First-principles data

| Crystal | System | Theory | Remark | s-orbital spin population in the atom's PAW sphere [electrons] | p spin population ρ<sub>p</sub> inside the atom's PAW sphere [electrons] | Spin-up minus spin-down d occupation in the atom's PAW sphere [electrons] |
|---|---|---|---|---|---|---|
| InGaZnO<sub>4</sub> in a low-density amorphous state at 5.24 g/cm³ | In atom (neighbours O at 2.09, 2.12, 2.20, 2.22 and 2.44 Å; nearest metal In at 3.17 Å; 4.61 Å from the defect) at an O vacancy holding one H (charge 0; as H on metal; the missing O was bonded to 2 Ga and 1 Zn; nearest metals Zn at 1.8 Å, Ga at 2.0 Å, Ga at 2.8 Å, Ga at 3.7 Å and Ga at 4.0 Å) | HSE06 on r2SCAN geometries | a learned potential made the glass; this form is never the stable one in HSE06 | 0.001 | 0.000 | 0.000 |
| amorphous In-Ga-Zn-O (In:Ga:Zn = 2:3:1) | In atom (neighbours O at 2.08, 2.17, 2.19, 2.27 and 2.47 Å; nearest metal Ga at 2.97 Å; 1.94 Å from the defect) at an O vacancy with one H 2.3 Å away (charge 0; as H on metal; the missing O was bonded to 2 In and 1 Ga; the metals nearest to the vacant site are Ga at 1.6 Å, In at 1.9 Å, In at 3.3 Å, In at 3.4 Å and Ga at 3.6 Å) | r²SCAN | a learned potential made the glass; this form is never the stable one in HSE06 | 0.063 | 0.058 | 0.015 |